[HSE06 on r2SCAN geometries] amorphous phase of In-Ga-Zn-O with 1:3:6 cation stoichiometry, Zn atom (bonded to 4 O; 3.98 Å from the defect) at an O vacancy (charge +2; the missing O was bonded to 1 Ga and 2 Zn; nearest metals Zn at 1.9 Å, Ga at 2.4 Å, Zn at 2.5 Å, Ga at 2.8 Å and Zn at 3.6 Å) (remark: such values missed their lab check; a learned potential made the glass; the sign means little, as η is near 1): electric quadrupole interaction constant C_Q(⁶⁷Zn) = -22.0 MHz
[HSE06 on r2SCAN geometries] amorphous phase of In-Ga-Zn-O with 2:1:1 cation stoichiometry, Zn atom (bonded to 3 O; 3.19 Å from the defect) at interstitial H (charge +1; as a hydroxyl; nearest metals In at 2.5 Å, Ga at 2.7 Å, In at 2.7 Å, In at 2.8 Å and In at 3.1 Å) (remark: such values missed their lab check; a learned potential made the glass): electric quadrupole interaction constant C_Q(⁶⁷Zn) = 57.1 MHz
[r2SCAN with semicore states] amorphous phase of In-Ga-Zn-O with 1:3:2 cation stoichiometry, Zn atom (bonded to 4 O at 1.93 to 2.09 Å), pristine structure from quench run 1 (remark: such values missed their lab check; a learned potential made the glass; the sign means little, as η is near 1): electric quadrupole interaction constant C_Q(⁶⁷Zn) = 19.6 MHz
[LAK on r2SCAN geometries] InGaZnO4 (amorphous, quench rate = 270 K/ps), Zn atom (bonded to 3 O; to 4 O without the defect; 1.83 Å from the defect) at an O vacancy (charge 0; the missing O was bonded to 1 In, 1 Ga and 2 Zn; nearest metals Zn at 1.8 Å, Ga at 1.9 Å, In at 2.0 Å, Zn at 2.5 Å and Zn at 3.7 Å) (remark: such values missed their lab check; a learned potential made the glass): electric quadrupole interaction constant C_Q(⁶⁷Zn) = -19.3 MHz